DFT results

Co (P63/mmc), in shear on (11-22) along [11-2-3], other stresses relaxed by PBEsol => interatomic distance of the Co-Co neighbours stretched most by the load at 0% strain in shear 2.458 Å, interatomic distance of the Co-Co neighbours stretched most by the load at 1.4% strain in shear 2.474 Å, interatomic distance of the Co-Co neighbours stretched most by the load at 3.5% strain in shear 2.502 Å, interatomic distance of the Co-Co neighbours stretched most by the load at 7% strain in shear 2.556 Å, interatomic distance of the Co-Co neighbours stretched most by the load at 8.8% strain in shear 2.587 Å, interatomic distance of the Co-Co neighbours stretched most by the load at 10.5% strain in shear 2.622 Å
intermetallic CoAl (Pm-3m, #221), constant hydrostatic P = 4 GPa, tension ∥ [100], other σij relaxed, σ and ε referenced to the state under P alone by r²SCAN (remark: run without spin, though a magnetic state lies lower at the highest stress; past the first instability in r2SCAN) => interatomic distance for the most elongated Co–Co neighbor pair under 42.5% tensile strain 3.993 Å, interatomic distance for the most elongated Co–Co neighbor pair under 45% tensile strain 4.063 Å, interatomic distance for the most elongated Co–Co neighbor pair under 47.5% tensile strain 4.133 Å, interatomic distance for the most elongated Co–Co neighbor pair under 50% tensile strain 4.203 Å, interatomic distance for the most elongated Co–Co neighbor pair under 52.5% tensile strain 4.273 Å, interatomic distance for the most elongated Co–Co neighbor pair under 55% tensile strain 4.343 Å